low-density non-crystalline InGaZnO4 (mass density 5.53 g/cm³), Zn atom (bonded to 4 O; 3.51 Å from the defect) at interstitial H (charge -1; as H on metal; nearest metals In at 1.9 Å, In at 2.0 Å, Zn at 2.2 Å, Ga at 3.2 Å and Zn at 3.3 Å) by r2SCAN meta-GGA (remark: such values missed their lab check; a learned potential made the glass; usually not the lowest form at this charge) -> quadrupole coupling C_Q of ⁶⁷Zn 14.1 MHz, field-gradient asymmetry η 0.70